| Formula | Symmetry | System | Method | Remark | Result |
|---|---|---|---|---|---|
| diplatinum silicide (Pt2Si) | I4/mmm, #139 | freestanding 2.96-nm-thick (101)-oriented thin film, atomic layers: 27, termination: Pt on Si (both faces), unrelaxed first interlayer spacing: 0.82 Å, temperature: 300 K, current direction: [1-1-1] | r²SCAN | not checked against measurements | G_ball/W 17.9 G₀/nm; conductance per unit cross-section in the ballistic limit 0.470 ×10¹⁵ S/m²; Sharvin conductance per unit area relative to the bulk value 0.584; conductivity normalised by its bulk value at the same constant τ 0.440 |
| the reaction NH3* + Cl* → NH2* + HCl* on Mo(321) precovered with 7.2 Cl per nm² | - | 1.11 nm² cell | rev-vdW-DF2 | not checked against measurements | ΔEr (each adsorbed species calculated separately) 1.34 eV |